DFT results

| Compound | Symmetry | Theory | Result |
|---|---|---|---|
| LaMg6Ag4 | P-6m2 | DFT-r2SCAN | B0 56 GPa |
| Mg2Ni3Al | R-3m | DFT-r2SCAN | shear modulus 72.9 GPa; Young's modulus E 182 GPa; Poisson's ratio 0.25; density 5.14 g/cm3; incompressibility K 123 GPa; universal elastic anisotropy (AU) 0.22 |
| alpha-Zr2O(PO4)2 | C2/m | DFT-r2SCAN | single-crystal elastic constant C46 1.5 GPa |
| SrRhPtGe2 | P4/nmm | DFT-r2SCAN | reflectivity (450 nm) 46 %; reflectivity (550 nm) 62 %; reflectivity (633 nm) 65 %; reflectivity (650 nm) 65 % |